[HSE06//r²SCAN+rVV10] tetragonal SrTiO3(001) with a SrO top layer, originally bare, after O-to-F substitution of 2.5 O per nm² at 2 F per replaced O, surface unit cell of 1.21 nm²: energy of the highest occupied electronic state in the slab's upper half, with the vacuum level at zero = -6.61 eV, LUMO level of the upper half of the slab relative to vacuum = -2.90 eV
[HSE06//r²SCAN+rVV10] Ge(111), with one H on each top Ge atom, after adsorbing 2.4 HCl per nm², 1.25 nm² cell (remark: a rebuilt layer, which a real surface needn't reach; r2SCAN+rVV10 missed its lab check on level shifts): energy of the highest occupied electronic state in the slab's upper half, with the vacuum level at zero = -5.51 eV, LUMO level of the upper half of the slab relative to vacuum = -4.23 eV